* monoclinic TlNbOBr4 (C2, no. 5): B1WC computed VBM–CBM gap 1.92 eV
* monoclinic silica (SiO2) (Cc, no. 9), (001) in-plane biaxial strain of -0.75%: MACE-MPA-0 (machine-learned potential) elastic strain energy 0.349 meV/atom, average in-plane stress (σxx + σyy)/2 (tensile > 0) -0.480 GPa